Crystal & Symmetry & Functional & Result \\
\hline
Fe7Al3 & R-3m & DFT-r2SCAN & max. atomic moment 2.69 μ_B; saturation magnetization 1.63 T; absolute value of the spin polarization at E$_F$ 65 %; E(lowest non-FM order) − E(FM) 24 meV per magnetic atom \\
CuCdF$_4$ & I4/mcm & r2SCAN+U & max. atomic moment 0.79 μ_B; saturation magnetization 0.00 T; E(lowest non-FM order) − E(FM) -1 meV per magnetic atom \\
iron aluminate spinel & - & DFT-r2SCAN & max. atomic moment 3.24 μ_B; saturation magnetization 0.00 T; E(lowest non-FM order) − E(FM) -24.6 meV per magnetic atom \\
Bi$_2$NiO$_6$ & P4$_2$/mnm & r2SCAN+U & max. atomic moment 1.69 μ_B; saturation magnetization 0.00 T; E(lowest non-FM order) − E(FM) -12 meV per magnetic atom \\